Cu4AlGa3O8 (P-3m1) by DFT-PBE (remark: doubtful) -> reciprocal of the direction-averaged inverse hole effective mass 1.789 m₀
GaTe, 2D form, in the GaSe lattice by HSE06@PBE -> VBM depth below vacuum 4.59 eV
monoclinic ScAgBr<sub>4</sub> (P2/m, no. 10), -2.4% axial strain in the [001] direction by PBE+D3(BJ) -> cell volume per atom 27.8 A^3/atom
rhombohedral PbSiPAs (R3m, no. 160), under 2 GPa by DFT (LDA) -> cell volume per atom 21.9 A^3/atom
Li4HfCO6 (C2), at 16 GPa by PET-MAD-S 1.6 (machine-learned potential) -> cell volume per atom 8.9 A^3/atom
cubic Mg<sub>3</sub>ZnSe<sub>4</sub> (P-43m, no. 215) by DFT-PBE -> elastic stiffness constant C<sub>44</sub> 25.59 GPa, Hill-averaged Poisson ratio 0.331, longitudinal sound velocity v<sub>l</sub> (polycrystalline) 4.468 km/s, S-wave velocity of the polycrystalline material 2.243 km/s, Debye temperature from elastic constants 252.6 K
hexagonal SiGe (P-6m2, no. 187) by GFN1-xTB (tight binding) -> polycrystalline shear modulus in the Voigt-Reuss-Hill approximation 37.45 GPa, polycrystalline Young's modulus (Hill) 96.44 GPa, elastic stiffness constant C<sub>11</sub> 133.6 GPa, elastic stiffness constant C<sub>12</sub> 51.60 GPa, elastic stiffness constant C<sub>13</sub> 40.90 GPa, elastic stiffness constant C<sub>33</sub> 147.6 GPa
orthorhombic SiSn (Fmmm, no. 69), biaxial ε<sub>∥</sub> = -2.4%, (010) plane by PET-OMat-S (machine-learned potential) -> lowest optical phonon frequency at Γ (imaginary shown as negative) 70.35 cm⁻¹